Q: What does DFT-r2SCAN give for cleavage on the (211) plane of NbC (Fm-3m) (a cut that shares one atomic plane's atoms between the two sides, with C outermost on one side and Nb on the other) (remark: r2SCAN probably overstates the clean faces' magnetism; this cut was chosen for its relaxed work, and a flat one may break fewer bonds)?
A: The largest magnetic moment on any atom after rigid separation by 3.6 Å is 0.28 μB and the max. atomic magnetic moment (rigid cleavage, fully separated) is 0.36 μB.

Task: estimate the scalar-relativistic CCSD(T) result for an isolated system of one neutral niobium atom and one neutral ruthenium atom (lowest electronic state found, relative to the separate atoms) (remark: not checked against measurements).
Answer: pair interaction energy at an interatomic distance of 1 Å 177.3 eV, pair interaction energy at an interatomic distance of 1.1 Å 103.6 eV, pair interaction energy at an interatomic distance of 1.2 Å 59.56 eV, pair interaction energy at an interatomic distance of 1.3 Å 32.66 eV, pair interaction energy at an interatomic distance of 1.4 Å 16.55 eV and pair interaction energy at an interatomic distance of 1.5 Å 6.292 eV

Q: What does rev-vdW-DF2 give for an ordered monolayer of the phosphonic acid C6H6F9O3P (R-PO(OH)2 → RPO3H* + H*, R = 1H,1H,2H,2H-perfluorohexyl, H* on a surface anion) on clean (-111) surface of monoclinic HfO2 (3.44 molecules per nm², 3 per cell)?
A: The number of gauche torsions along the tails, N_g is 0 per cell, the mean count of surface attachment bonds is 2 per molecule and the average adsorbate–substrate bond length d(O–Hf) is 2.20 angstrom.

Q: What does DFT-r2SCAN give for interstitial C at the (110) twin boundary in MnP-type NiSi (1.47 solute atoms per nm²) (remark: not checked against measurements)?
A: The E_seg at the most stable site vs. the same site type in bulk NiSi (negative if bound) is -0.75 eV.

Q: What does rev-vdW-DF2 give for NH3 on the Hf/N-terminated (100) surface of HfN (remark: the program warned about an electronic state)?
A: The ΔE_ZPE upon adsorption is 0.08 eV, the net Bader charge of the adsorbate is -0.03 e, the adsorbate-induced work function change, one adsorbate per 1.03 nm² is -0.31 eV and the highest-frequency harmonic mode of the adsorbate is 3399 cm^-1.

Task: estimate the DFT-HSE06 result for Y-doped polar orthorhombic (Pca2_1) HfO2 with Y on 6.25% of cation sites, compensating vacancies on 1.56% and uncompensated vacancies on 3.12% of the O sites (stress-free, one quasi-random Hf30Y2O61 cell, single domain, axis 1 the long one and 3 along the polarization as counted from fluorite) (remark: not checked against measurements; an electronic state is unsure).
Answer: e33 piezoelectric coefficient -1.31 C/m2, e31 piezoelectric coefficient -1.42 C/m2, e32 piezoelectric coefficient -1.19 C/m2, e15 piezoelectric coefficient -0.21 C/m2 and e24 piezoelectric coefficient 0.48 C/m2

Q: What does r2SCAN+rVV10 on rescaled rev-vdW-DF2 geometries give for Al in place of one Ta atom 2.2 Å below the Ta(110) surface (remark: the same calculation in rev-vdW-DF2 missed its lab check on pure metals)?
A: The substitution energy of Al for Ta relative to bulk Al and bulk Ta is -0.18 eV and the E_segr from a like site at 4.6 Å depth to this site (negative if exothermic) is 0.26 eV.

Task: estimate the HSE06 on r2SCAN geometries result for an O atom (bonded to 1 In and 3 Zn; 3.16 Å from the defect) at an O vacancy (charge 0; the missing O was bonded to 1 In and 3 Zn; nearest metals Zn at 1.4 Å, Zn at 1.8 Å, In at 2.0 Å, Zn at 2.5 Å and Zn at 3.1 Å) in non-crystalline In-Zn oxide of metal composition In:Zn = 1:3 (remark: such values missed their lab check; a learned potential made the glass; the structure isn't a minimum in HSE06).
Answer: C_Q (e²qQ/h) of ¹⁷O 2.86 MHz